With r2SCAN+D4, we obtain for WSeS (tungsten sulfoselenide) (P-3m1, No. 164) a calculated isolated monolayer bandgap of 1.84 eV.

With r2SCAN+rVV10, we obtain for TaWS4 (Pm, No. 6) a calculated isolated monolayer bandgap of 0.00 eV.